First-principles data

Within r2SCAN+U, Sr2Fe2O5 (Fmmm) is found to have a magnetic moment per atom of 0.00 μB/atom.

Within r2SCAN+rVV10, TlLaTe4 (P4/nbm) is found to have a calculated lowest direct bandgap of 1.32 eV.

CaF2-type NiSi2 was studied in r2SCAN+rVV10, where its bulk modulus B0 equals 166 GPa.

Li4GeO4 (Cmcm) was studied in DFT (PBE), where its mass density equals 3.07 g/cc and its E_coh per atom equals 4.50 eV per atom.

NaLaRu2O6 (R32) was studied in r2SCAN meta-GGA, where its E_f equals -1.93 eV per atom.

BaAgO2Cl (Cmcm) was studied in r2SCAN+rVV10, where its E_f equals -1.64 eV per atom.

Within HSE06 hybrid DFT, cubic SrZrO3 is found to have a calculated electronic band gap of 4.89 eV.

AgIn3As2Te2 (Pmc2_1) was studied in r2SCAN+rVV10, where its magnetic moment per atom equals 0.00 μB/atom.